{"formula": "crystalline Ta3Lu on top of a-HfO2, interfacial oxygen 4.5 nm⁻²", "xc": "DFT (r2SCAN)", "remark": "a learned potential made the glass; this method failed its lab check", "metal gate effective work function [eV]": 3.675}
{"formula": "crystalline Ta3AlN4 on top of a-ZrO2, interfacial oxygen 4.5 nm⁻²", "xc": "DFT (r2SCAN)", "remark": "a learned potential made the glass; this method failed its lab check", "metal gate effective work function [eV]": 4.190}
{"formula": "crystalline TcW on top of a-ZrO2, interfacial oxygen 4.5 nm⁻²", "xc": "DFT (r2SCAN)", "remark": "a learned potential made the glass; this method failed its lab check", "metal gate effective work function [eV]": 4.364}
{"formula": "crystalline W3Ru on amorphous Al2O3", "xc": "DFT (r2SCAN)", "remark": "a learned potential made the glass; this method failed its lab check", "metal gate effective work function [eV]": 4.555}